DFT results

polar orthorhombic hafnia (Pca21), strontium incorporated on the hafnium sublattice neighboring nitrogen incorporated on the oxygen sublattice, charge 0, at a 3-fold site of O, C1 symmetry, local vibrational mode: the only one, mainly a stretch of O-N by HSE06 at r²SCAN's lattice (remark: its lab check passed, but had no case like this) → harm. freq. 1081 cm^-1
H-passivated Si(110) surface with one H bonded to each top-layer Si, band of the Si-H stretch of SiH bonded to three Si (the higher in wavenumber of 2 such; one mode per cell) at the reacting site after the step Si-H* + SiMe3(NMe2) → Si-SiMe3* + HNMe2, cell area 1.3 nm² by r²SCAN+rVV10 (remark: the product may have lower forms) → harm. freq. 2220 cm^-1, anharmonic frequency (Morse estimate) 2148 cm^-1, harmonic wavenumber after deuteration (H → D) 1595 cm^-1
(101)-oriented alpha-cristobalite SiO2 with 4.9 Q3 Si-OH surface sites per nm², loss peak (mostly the Si-O stretch of O bonded to two Si) in the infrared difference spectrum (after less before, reacting groups only, field normal to the surface, 20 cm-1 line width) of the step O-SiH3* + H2O → O-SiH2(OH)* + H2 (earlier: SiH3(NiPr2) binds at O-H and loses NiPr2 as HNiPr2), cell area 1.6 nm² by r²SCAN+rVV10 (remark: such values missed their lab check in r2SCAN+rVV10; the product may have lower forms) → harm. freq. 1158 cm^-1
β-Si3N4(0001) with NH2 and NH coverages of 6.0 and 6.0 nm⁻², band of the antisymmetric N-H stretch of hydrogen-bonded NH2 bonded to Si (the lower in wavenumber of 2 such; 3 modes per cell) at the reacting site after the step N-MoF5* + N2H4 → N-MoF4(NHNH2)* + HF (earlier: MoF6 binds at N-H and loses F as HF; one surface proton had also moved), cell area 1.5 nm² by r²SCAN+rVV10 (remark: such values missed their lab check in r2SCAN+rVV10; the product may have lower forms) → intensity-weighted band center in the harmonic approximation 3563 cm^-1, harmonic wavenumber after deuteration (H → D) 2623 cm^-1
alpha-Al2O3 (R-3c), N on O's site next to interstitial H, charge +1, C1 symmetry, local vibrational mode: the highest of 2, mainly a stretch of N-H by RPBE at r²SCAN's lattice → harm. freq. 3220 cm^-1
4H-silicon carbide, hydrogen at an interstitial site neighboring oxygen incorporated on the carbon sublattice, 4H polytype, charge -1, C1 symmetry, local vibrational mode: the 3rd highest of 4, a bend or wag of H across its bonds to Si and Si by RPBE at r²SCAN's lattice → harm. freq. 1199 cm^-1